Crystal	Symmetry	System	Theory	Remark	WF [eV]
YNbSn(100) surface	P4/nmm, no. 129	10.4 Å thick	HSE06	-	3.8
CaMg₂Cu₄(100) surface	I4/mmm, no. 139	16.4 Å thick	r²SCAN	-	4.1
CaCoMnGe₂(100) surface	I4̄m2, no. 119	5.9 Å thick	r²SCAN	doubtful	3.7
Rb₂NaMnF₆	-	thin (100)-oriented layer, thickness of about 12 Å, with substitution of the outermost F by H	PBEsol	-	3.4
V₃Ru(110) surface	Fm3̄m, no. 225	4.2 Å thick	mBEEF	-	4.6
ordered LaGa₀.₅Al₂.₅(010) surface	Amm2, no. 38	13.2 Å thick	HSE06	-	3.4
SmScGe(100) surface	I4/mmm, no. 139	4.3 Å thick	PBEsol	-	2.8
BaAu2Al3	C2/m	(110) surface, 12.5 Å film	MS0	-	3.3
Hf2ZrNbN4	R-3m	(11-20) surface, 7.9 Å film	HSE06	-	3.4
CrMo₃C₂N₂(112̄0) surface	P3m1, no. 156	7.0 Å thick	PBEsol	-	4.2
PdNb₂Te₆	-	Nb-site Sn (SnNb) in a sheet, sublattice concentration 1/6	rev-vdW-DF2	-	4.8
Mg₂La₃In(110) surface	P4/mmm, no. 123	11.0 Å thick	r2SCAN+rVV10	-	3.2
SrLaAgIn	-	thin (110)-oriented layer, thickness of about 8 Å, with substitution of the outermost In by Ga	HSE06	-	3.0
Ti₂MoGe₂(100) surface	P4/mbm, no. 127	13.2 Å thick	HSE12	-	4.5
Sc₂Ni₂In(100) surface	P4/mbm, no. 127	3.5 Å thick	PBEsol	-	3.2
Sr₂CaAg₃(101̄0) surface	P3̄m1, no. 164	9.3 Å thick	PBEsol	-	2.8
AlNbC₂(101̄0) surface	R3̄m, no. 166	9.0 Å thick	r²SCAN	-	4.5
AuAgIn	I4mm	(100) surface, 10.7 Å film	HISS+SOC	-	4.4
Ti₂AlO₅(001) surface	Cmcm, no. 63	14.5 Å thick	PBEsol	-	3.0
Pd₂Sn(010) surface	Pnma, no. 62	8.7 Å thick	BLYP	-	4.1
Ca₂Au₆Sb(101̄0) surface	P3̄m1, no. 164	11.0 Å thick	PBEsol	-	3.9
La₂ScTe₂S₂(100) surface	I4/mmm, no. 139	7.2 Å thick	HSE06	doubtful	3.0
HfAsP(100) surface	P4/nmm, no. 129	7.2 Å thick	TASK	-	4.3
ScTi₂Zn₆(101̄0) surface	P6/mmm, no. 191	12.7 Å thick	OFR2	-	4.5